As measured, NaNbO3 (orthorhombic, Pbcm) has a density of 4.55 g/cm³. When rhombohedral sodium niobate (space group R3c) is calculated with r²SCAN, the density is 4.55 g/cm³, the energy above competing phases is -51 meV/atom and the cohesive energy is 5.94 eV/atom.
When the hafnium titanium nitride HfTi₄N (space group C2/c) is calculated with r²SCAN, the density is 6.72 g/cm³, the energy above competing phases is 50 meV/atom, the cohesive energy is 5.68 eV/atom and the states at Fermi level is 0.60 per eV per atom.
We ran r²SCAN on Ga24WB7N32 (space group P1) and found that its density is 5.94 g/cm³ and its cohesive energy is 4.81 eV/atom.
We ran r2SCAN+rVV10 on Er₂AsBr₂ (space group P-3m1) and found that its density is 7.02 g/cm³, its energy above competing phases is -64 meV/atom and its states at Fermi level is 0.24 per eV per atom.
When Na₃Y(CO₃)₃ (space group Ama2) is calculated with r2SCAN+rVV10, the density is 3.02 g/cm³, the energy above competing phases is -15 meV/atom and the cohesive energy is 5.72 eV/atom.
When the cadmium titanium selenide Cd₃₁TiSe₃₂ (space group Pm-3m) is calculated with r²SCAN, the density is 6.86 g/cm³, the energy above competing phases is 99 meV/atom, the cohesive energy is 2.54 eV/atom and the states at Fermi level is 0.06 per eV per atom.
When the scandium oxide Sc₅O₂ (space group R-3m) is calculated with r²SCAN, the density is 3.64 g/cm³, the energy above competing phases is 32 meV/atom, the cohesive energy is 5.48 eV/atom and the states at Fermi level is 0.52 per eV per atom.
When BaBi2Ta2O9 (space group Fmm2) is calculated with HSE, the density is 8.74 g/cm³ and the energy above competing phases is 9 meV/atom.
We ran r2SCAN+rVV10 on CdSn2Te (space group I-42d) and found that its density is 5.51 g/cm³, its cohesive energy is 2.57 eV/atom and its states at Fermi level is 0.014 per eV per atom.
When Zr₅CdBi₃ intermetallic (space group P6₃/mcm) is calculated with r²SCAN, the density is 9.64 g/cm³, the energy above competing phases is -31 meV/atom, the cohesive energy is 4.47 eV/atom and the states at Fermi level is 0.46 per eV per atom.
When the niobium molybdenum oxide Nb₂MoO₆ (space group P-31m) is calculated with r2SCAN+rVV10, the density is 6.02 g/cm³, the energy above competing phases is 115 meV/atom and the cohesive energy is 6.60 eV/atom.
When the scandium tantalum nitride ScTa₃N₄ (space group Pm-3m) is calculated with r²SCAN, the density is 12.54 g/cm³, the cohesive energy is 7.21 eV/atom and the states at Fermi level is 0.376 per eV per atom.
When IrCuAl₂ intermetallic (space group Cmme) is calculated with r2SCAN+rVV10, the density is 9.74 g/cm³, the energy above competing phases is -44 meV/atom, the cohesive energy is 5.51 eV/atom and the states at Fermi level is 0.08 per eV per atom.
We ran r²SCAN on Sc2RhSn6 (space group Cmmm) and found that its density is 7.29 g/cm³, its energy above competing phases is 25 meV/atom, its cohesive energy is 4.11 eV/atom and its states at Fermi level is 0.48 per eV per atom.
We ran r²SCAN on Ti3GaO (space group Cmcm) and found that its density is 5.67 g/cm³, its energy above competing phases is -21 meV/atom, its cohesive energy is 5.39 eV/atom and its states at Fermi level is 0.65 per eV per atom.
When GdTh₅ intermetallic (space group Cmmm) is calculated with r²SCAN, the density is 11.34 g/cm³, the energy above competing phases is 43 meV/atom, the cohesive energy is 5.58 eV/atom and the states at Fermi level is 1.28 per eV per atom.
When the magnesium vanadium oxide Mg₄VO₅ (space group I4/m) is calculated with r²SCAN, the density is 4.01 g/cm³, the energy above competing phases is 24 meV/atom and the cohesive energy is 5.38 eV/atom.
Experiment gives HfSiSe (P4/nmm) a density of 8.65 g/cm³ (tetragonal, X-ray density). When hafnium silicon selenide (HfSiSe) (space group P4/nmm) is calculated with r²SCAN, the density is 8.20 g/cm³, the energy above competing phases is -36 meV/atom, the cohesive energy is 5.62 eV/atom and the states at Fermi level is 0.17 per eV per atom.
When YMn2Si2 (I4/mmm) is measured, the density is 5.18 g/cm³ (ThCr2Si2 type, powder, 293 K, from lattice constants, neutron diffraction). We ran r²SCAN on the yttrium manganese silicide YMn₂Si₂ (space group I4/mmm) and found that its density is 5.36 g/cm³, its energy above competing phases is -49 meV/atom, its cohesive energy is 4.61 eV/atom and its states at Fermi level is 0.38 per eV per atom.
When 1T-Gd2CCl2 (space group P-3m1) is calculated with r2SCAN+rVV10, the density is 5.88 g/cm³, the energy above competing phases is 13 meV/atom and the cohesive energy is 5.55 eV/atom.
When the mercury bismuth antimonide Hg₃Bi₄Sb₂ (space group P-1) is calculated with r2SCAN+rVV10, the density is 10.11 g/cm³, the energy above competing phases is 56 meV/atom, the cohesive energy is 1.95 eV/atom and the states at Fermi level is 0.29 per eV per atom.
We ran r²SCAN on the dysprosium hafnium fluoride DyHfF₇ (space group P2₁) and found that its density is 5.72 g/cm³ and its energy above competing phases is 17 meV/atom.
When K₃Ca₂SbO₆ (space group C2/m) is calculated with r2SCAN+rVV10, the density is 3.85 g/cm³, the energy above competing phases is -40 meV/atom and the cohesive energy is 4.58 eV/atom.
When ErHg₂Sn intermetallic (space group P4/mmm) is calculated with r2SCAN+rVV10, the density is 12.37 g/cm³, the energy above competing phases is -6 meV/atom and the states at Fermi level is 0.34 per eV per atom.
As measured, Mo3Si (Pm-3n) has a density of 8.94 g/cm³ (cubic). We ran r2SCAN+rVV10 on Cr3Si-type trimolybdenum silicide and found that its density is 9.06 g/cm³, its energy above competing phases is -64 meV/atom, its cohesive energy is 6.04 eV/atom and its states at Fermi level is 0.43 per eV per atom.
We ran r2SCAN+rVV10 on CuHg₂BS₄ (space group I-4) and found that its density is 6.61 g/cm³, its energy above competing phases is 33 meV/atom and its cohesive energy is 3.35 eV/atom.
When LiSb₂Te₄ (space group R-3m) is calculated with r2SCAN+D4, the density is 6.01 g/cm³, the energy above competing phases is 30 meV/atom and the states at Fermi level is 0.38 per eV per atom.
We ran r2SCAN+rVV10 on Tl2Cu2GeSe4 (space group Ibam) and found that its density is 7.21 g/cm³, its energy above competing phases is 18 meV/atom and its cohesive energy is 3.44 eV/atom.
We ran r²SCAN on the scandium molybdenum oxide ScMoO₂ (space group P2/c) and found that its density is 5.40 g/cm³, its energy above competing phases is 428 meV/atom, its cohesive energy is 6.21 eV/atom and its states at Fermi level is 0.25 per eV per atom.
We ran r2SCAN+U+rVV10 on Mn₂CrSbO₆ (space group R3) and found that its density is 5.61 g/cm³ and its energy above competing phases is -6 meV/atom.
When Ge₃TeSe₂ (space group Cm) is calculated with r2SCAN+D4, the density is 5.58 g/cm³ and the energy above competing phases is 47 meV/atom.
We ran r²SCAN on the magnesium tantalum nitride MgTa₂N₄ (space group Cmcm) and found that its density is 9.45 g/cm³, its energy above competing phases is 89 meV/atom and its cohesive energy is 6.46 eV/atom.